Computed values

## PbTeWO6 (space group #143)
mTASK results
remark: doubtful
hole eff. mass (directional harmonic avg.): 1.760 m_0

## SnWS2Se2 (space group #160), under 1.5 GPa
rev-vdW-DF2 results
atomic volume: 20.8 Å3/atom

## MgSr4Te5 (space group #139)
OFR2 results
remark: doubtful: it includes the strain energy of another functional's geometry
formation energy from the elements: -1.63 eV/atom

## Cu5Pt4Co3 (space group #156)
r2SCAN meta-GGA results
bulk modulus: 204 GPa